Computed values

cyclo[CH(SiCl₂)CHCHCHCH](ads) → cyclo[CH(SiCl)CHCHCHCH](ads) + Cl(ads) over Si-terminated NbSi₂ (101̄2) by optB88-vdW//rev-vdW-DF2 (remark: the same calculation in rev-vdW-DF2 missed its lab check) → ETS − EIS, with the adsorbed reactant as initial state 0.13 eV
Al in Fm3̄m, #225, Ti_Al-N_i pair, 108-site supercell by RPBE on rescaled r2SCAN geometries (remark: not checked against measurements; takes r2SCAN's k-mesh correction, which is too large for this functional; the interaction reaches far, so further shells and periodic images may matter) → maximum binding energy among the configurations examined (attraction positive) 0.134 eV
tolbachite (CuCl2) in C2/m by rev-vdW-DF2 (remark: not checked against measurements; open d shells are described poorly without a U) → heat of formation -0.64 eV/atom; vs observed: formation enthalpy = -220.1 kJ/mol (298 K)
Si(001)-(2×1) with spectator H adatoms and a single Sn atom buried directly below the reaction site, reaction Si2H6(g) → SiH3* + SiH3* (dissociative adsorption) at the two atoms of one dimer (bare Si and bare Si), 2.36 nm² cell by transition-state theory on RPBE//r2SCAN+rVV10 (remark: r2SCAN+rVV10 missed its lab check on barriers) → log10 of the number of barrier crossings per second per free site from the gas at 1 Torr, 400 °C -3.2, log10 of the number of barrier crossings per second per free site from the gas at 1 Torr, 600 °C -1.9, log10 of the number of barrier crossings per second per free site from the gas at 1 Torr, 800 °C -1.1, log10 of the number of barrier crossings per second per free site from the gas at 1 Torr, 1000 °C -0.5
Br adatom on a freestanding 2H-WSe₂ monolayer by r2SCAN+rVV10+SOC (remark: such values missed their lab check) → trap level Et − Ev (+/0) -0.57 eV, trap depth Ec − Et (+/0) 1.98 eV, (+1/0) charge transition level relative to the vacuum level -5.66 eV, trap level Et − Ev (0/-) 0.49 eV, trap depth Ec − Et (0/-) 0.93 eV, (0/-1) charge transition level relative to the vacuum level -4.60 eV
hydroxylated monoclinic ZrO₂(1̄11) surface (4.5 bridging OH/nm²), N atom (in C9H17N2Zr; bonded to 2 C and Zr, and to Zr of the surface; one of 2 alike) of the adsorbed product of the step O-H* + ZrCp(NMe2)3 → O-Zr(C5H5)(NMe2)2* + HNMe2, coverage 0.75 per nm² by r2SCAN+rVV10 (remark: the product may have lower forms) → smallest bond length d(N–C) 1.46 Å, max. N-C bond distance 1.47 Å, bond distance R(N–Zr) 2.24 Å, distance from adsorbate N to the bonded surface Zr atom 2.43 Å, vertical distance above the highest heavy atom of the adsorbate-free surface 1.0 Å
F-doped W(100) (one substitutional dopant, site 1.5 Å below the surface), F relaxes off the site by BEEF-vdW on rescaled rev-vdW-DF2 geometries (remark: the same calculation in rev-vdW-DF2 missed its lab check on pure metals; metastable, as a structure with a displaced host atom lies over 1 eV lower) → substitution energy ΔE_sub (F source: HF gas minus 0.5 H₂, W sink: solid W) 4.55 eV, impurity segregation energy, E(this site) − E(same site type 4.6 Å deep) -0.66 eV
Si₀.₇₅Ge₀.₂₅(001)-(2×1), clean surface, reaction SiH3CH3(g) → SiH2CH3* + H* (dissociative adsorption) at the two atoms of one dimer (bare Si and bare Si), 2.41 nm² cell by transition-state theory on HSE06-D3(BJ)//r2SCAN+rVV10 (remark: r2SCAN+rVV10 missed its lab check on barriers; one random arrangement of the alloy) → log10 of the number of barrier crossings per second per free site from the gas at 1 Torr, 400 °C 4.0, log10 of the number of barrier crossings per second per free site from the gas at 1 Torr, 600 °C 3.6, log10 of the number of barrier crossings per second per free site from the gas at 1 Torr, 800 °C 3.3, log10 of the number of barrier crossings per second per free site from the gas at 1 Torr, 1000 °C 3.2, log10 of the rate constant in s⁻¹ from the adsorbed state at 400 °C 9.1, log10 of the rate constant in s⁻¹ from the adsorbed state at 600 °C 9.8
aminated (001) surface of monoclinic HfO₂ with 3.8 bridging NH₂ and 3.8 bridging OH groups per nm², Mo atom (in ClMoO2; bonded to 2 O and Cl, and to 2 O and N of the surface) of the adsorbed product of the step N-H* + MoO2Cl2 → N-MoO2Cl* + HCl, coverage 0.95 per nm² by PBEsol ΔSCF on r2SCAN+rVV10 geometries (remark: its lab check passed, but had no case like this; the surface is metastable, as it has a lower form; its calibration, in a metal, may not carry over; the product may have lower forms; less sure, as electrons probably drifted into a level that the hole pulls down; functionals disagree widely; less sure for a transition metal in a compound) → Mo 3d5/2 XPS peak position on a binding-energy scale zeroed at the adsorbate-free surface's vacuum level and calibrated with one measured line 235.92 eV
TaNI₂* → TaNI* + I* on the N-terminated ε-TaN(101̄1) surface by optB88-vdW//rev-vdW-DF2 (remark: this method puts whole depositions too far uphill) → ΔrE for separately adsorbed species -0.08 eV
amorphous Ga-Zn mixed oxide with a molar Ga-to-Zn ratio of 1:1, O atom (bonded to 1 Ga and 3 Zn; to 1 Ga and 2 Zn without the defect; 3.02 Å from the defect) at an O vacancy (charge 0; the missing O was bonded to 3 Ga; nearest metals Ga at 1.5 Å, Ga at 1.7 Å, Ga at 2.7 Å, Zn at 3.1 Å and Zn at 3.2 Å) by LAK on r2SCAN geometries (remark: such values missed their lab check; a learned potential made the glass) → ¹⁷O C_Q -2.45 MHz
H-terminated Si(110) (one H per surface Si atom), band of the antisymmetric C-H stretch of CH3 bonded to Si (6 modes per cell) at the reacting site after the step Si-H* + SiMe3(NMe2) → Si-SiMe3* + HNMe2, 1.3 nm² cell by r2SCAN+rVV10 (remark: the product may have lower forms) → mean internuclear distance r of the bonds taking part in the stretch 1.093 Å, Cartesian IFC between the bonded atoms in the bond direction 30.3 eV/Å²
amorphous Si3N4 with 4.3 NH2 and 4.3 NH per nm², etch step (*N)SiF3 + HF(g) → *NH + SiF4(g) (HF breaking the last Si-N back bond; once the site has reacted with 2 HF; the site also has a dative bond to *NH2), at the Si that starts bonded to F at 1.61, F at 1.61, F at 1.63, N at 1.73 and N at 2.15 Å, whose 1.73 Å bond breaks, 1.16 nm² cell by r2SCAN+rVV10 (remark: its edge-sharing tetrahedra may be unusually reactive; one patch of a glass that a learned potential made; one site of one small amorphous model; the surface is metastable, as it has a lower form) → interatomic distance between the newly bonded N and H atoms in the product 1.02 Å
gas-phase ion-pair formation e⁻ + Si(allyl)(OMe)3 → Si(OMe)3⁺ + allyl⁻ + e⁻ by ωB97M-V//ωB97X-D3(BJ) (remark: not checked against measurements) → thermochemical threshold at 0 K 8.99 eV
the gas-phase dissociative ionization e⁻ + NHMe → CH3 + NH⁺ + 2 e⁻, parent molecule: methylaminyl radical by CCSD(T)//ωB97X-D3(BJ) (remark: not checked against measurements; a ground state's spin is unsure; spin-contaminated) → thermochemical threshold at 0 K 16.73 eV
H-transfer step from adsorbed HCOOH to the Ru(101̄5) surface, HCOOH* → COOH* + H* by rev-vdW-DF2 (remark: this method missed its lab check; the saddle is mainly another motion than the bond's breaking) → ETS − EIS, with the adsorbed reactant as initial state 0.19 eV, transition-state energy referenced to the vapor-phase reactant -1.11 eV